Crystal, Case, Method, Remark, Result
decomposition of adsorbed Rh(CH3)(CO)2 to adsorbed Rh(CO)2 and adsorbed CH3 on the Rh(100) surface, -, rev-vdW-DF2, this method missed its lab check, E_a from the adsorbed reactant 0.05 eV
formation of 2 NH2* from N2H4* on Ru(0001) at a precoverage of 2.9 CH2CHCH2 nm⁻², A = 1.02 nm², optB88-vdW//rev-vdW-DF2, the same calculation in rev-vdW-DF2 missed its lab check on clean surfaces' barriers, "E_a from the adsorbed reactant 0.37 eV; E_a,rev (from separately adsorbed products) 2.32 eV; change in apparent activation energy relative to the clean surface, both measured from the gas phase 0.68 eV"